Computed values

Q: What does GGA-PBEsol give for GaScN2 (P-4m2)?
A: The calculated electronic band gap is 1.91 eV.

Task: estimate the GGA-PBEsol result for tetragonal Ir1 O6 W1 (P4/mmm) (uniaxially strained by -2.4% along [001]).
Answer: calculated electronic band gap 0.00 eV

Task: estimate the vdW-DF-cx result for tetragonal Ni3 Ru3 Sc1 Zr1 (P-4m2) (uniaxially strained by +1.6% along [110]).
Answer: calculated electronic band gap 0.00 eV

Task: estimate the r²SCAN result for an atomically thin sheet of Se2 Si1 Sn2 Te4.
Answer: calculated electronic band gap 0.00 eV

Measurements on unstrained Cd1 Ga2 S4 (defect chalcopyrite, I-4) find a band gap of 3.44 eV (298 K).
Task: estimate the HSE06@PBE result for cubic Cd1 Ga2 S4 (Fd-3m) (uniaxially strained by +2.4% along [001], zero transverse strain).
Answer: calculated electronic band gap 2.14 eV

In experiments on unstrained BaTiO3 (perovskite, P4mm), the band gap is 3.3 eV (approximate).
Q: What does r²SCAN give for tetragonal perovskite BaTiO3 (uniaxially strained by +1% along [100], zero transverse strain)?
A: The calculated electronic band gap is 2.21 eV.

When unstrained Al2O3 (θ, C2/m) is measured, the band gap is 7.4 eV.
Task: estimate the GGA-PBE result for theta-Al2O3 (-1.6% biaxial strain parallel to (001)).
Answer: calculated electronic band gap 4.61 eV

Experiment gives SiC (P63mc) a band gap of 2.9 eV (6H).
Task: estimate the DFT-LDA result for 6H-SiC (P63mc) (started as P63mc (form 2)).
Answer: calculated electronic band gap 1.97 eV

Task: estimate the GGA-PBE result for cubic Hf1 Si1 V2 (Fm-3m) (uniaxially strained by +3% along [001]) (remark: doubtful).
Answer: calculated electronic band gap 0.00 eV

Q: What does PBE0 give for monoclinic Al4 Ga1 N6 Sc1 (Cm) (constrained to the ScInAl4N6 lattice)?
A: The calculated electronic band gap is 5.23 eV.

Q: What does GGA-PBEsol give for In3Al2As5 (I-4m2) (on the lattice of In3Al2P5)?
A: The calculated electronic band gap is 0.84 eV.

Q: What does HSE06@PBE give for trigonal Cl3 K2 Na1 (P3m1) (ordered P3m1 structure with 33% unlike-atom pairs)?
A: The calculated electronic band gap is 6.23 eV.

Q: What does HSE06@PBE give for an atomically thin sheet of Br6 Mg2 Sn1?
A: The calculated electronic band gap is 3.76 eV.

Q: What does HSE06@PBE give for trigonal Mo1 O6 Tl2 (P-31m)?
A: The calculated electronic band gap is 2.47 eV.

Q: What does GW (G₀W₀@PBE) give for perovskite-type RbNbO3 (Amm2)?
A: The calculated electronic band gap is 3.52 eV.

Task: estimate the HSE03 result for tetragonal Mg2 Pb3 Se5 (I4/mmm) (uniaxially strained by +1.6% along [100], zero transverse strain).
Answer: calculated electronic band gap 0.98 eV